Computed values

DFT (r2SCAN) predicts that a Zn atom (bonded to 5 O at 1.97 to 2.20 Å) (the lower in coupling of 2 such) in amorphous InGaZnO4 (defect-free, quenched sample 7) (remark: such values missed their lab check; a learned potential made the glass) has a ⁶⁷Zn quadrupolar coupling constant C_Q of 11.3 MHz and a quadrupole asymmetry parameter η of 0.71.